DFT results

Q: What does HSE06 give for a neutral germanium-site vacancy (site 4 of 6) in C1 Ge11 (C2) (in the germanium-rich limit, using a cell of 24 atoms) (remark: doubtful: it includes the strain energy of another functional's geometry)?
A: The formation energy E_f is 1.79 eV.